## Al3Sc [#221], bromine interstitial (Br_i), stablest site, Br sits on Al site and the ousted Al moves off-lattice, Br surrounded by 9 Al and 4 Sc atoms, host Al shifted off lattice sites
r²SCAN results
shortest Br-Al distance: 2.77 Å
shortest Br-Sc distance: 2.92 Å
distance of Br from the nearest ideal Al site (a vacated one): 0.43 Å